Calculated properties

## KLiTa₂O₆ (C2), neutral Va_Ta (site 1 of 2), 30-atom cell, μi = μi(pure element)
SevenNet-0 (machine-learned potential) results
formation energy: 15.4 eV

## LiPbOI (C2/m), neutral Iᵢ, 24-atom cell, μi = μi(pure element)
optB88-vdW results
remark: doubtful: it includes the strain energy of another functional's geometry
formation energy: 0.5 eV

## WMo₃N₄ (P6̄m2), neutral Va_N (next to 6 Mo), 32-atom cell, μi = μi(pure element)
PET-MAD-S 1.6 (machine-learned potential) results
formation energy: 1.5 eV

## HfTi₃O₈ (Pm), neutral Va_O (site 6 of 8), 24-atom cell, μi = μi(pure element)
DFT (PBE) results
formation energy: 6.2 eV

## WMo₃S₄Te₄ (P3m1), neutral Va_Te (site 3 of 4), 36-atom cell, μi = μi(pure element)
PET-OMAD-S (machine-learned potential) results
remark: doubtful: it includes the strain energy of another functional's geometry
formation energy: 2.4 eV

## GeSi₃O₈ (C2/m), neutral Va_O (site 3 of 3), 36-atom cell, μi = μi(pure element)
DFT (PBE) results
remark: doubtful: it includes the strain energy of another functional's geometry
formation energy: 4.7 eV

## Pd, neutral Oᵢ, 27-atom cell, μi = μi(pure element)
MACE-MPA-0 (machine-learned potential) results
formation energy: 1.2 eV

## alpha-PbO₂, neutral Hᵢ, Pb-rich limit, 24-atom supercell
DFT-LDA results
remark: doubtful: it includes the strain energy of another functional's geometry
formation energy: -1.9 eV

## HfSn2GeO8 (Cmm2), neutral Sn vacancy (site 2 of 2), 24-atom cell, from the pure elements
DFT-LDA results
formation energy: 12.3 eV

## Cd₆ZnS₇ (R3), neutral Va_S (site 1 of 3), 28-atom cell, μi = μi(pure element)
PET-OMat-S (machine-learned potential) results
formation energy: 2.5 eV